{"compound": "Al2 Cu15 La2", "space_group": "R-3m", "method": "r²SCAN", "quadrupole coupling size (Al) [MHz]": 3.31, "highest NQR line (Al) [MHz]": 0.994}
{"compound": "Al2 Ca1 Ir1", "space_group": "Cmcm", "method": "r²SCAN", "quadrupole coupling size (Al) [MHz]": 13.7, "highest NQR line (Al) [MHz]": 4.11}
{"compound": "Bi2 Cu1 K1 S4", "space_group": "Cmc2_1", "method": "r²SCAN", "quadrupole coupling size (Cu) [MHz]": 42.1, "highest NQR line (Cu) [MHz]": 21.5}
{"compound": "Ba1 Ga3 Mg1", "space_group": "Cmcm", "method": "r²SCAN", "quadrupole coupling size (Mg) [MHz]": 7.81, "highest NQR line (Mg) [MHz]": 2.19}